Simulation summary

hexagonal K2Ca3Rh9P7 (No. 174) by r2SCAN+rVV10 -> mean atomic volume 17.9 Å³/atom
I-Cu2WS4 (I-42m) by rev-vdW-DF2 -> mean atomic volume 21.2 Å³/atom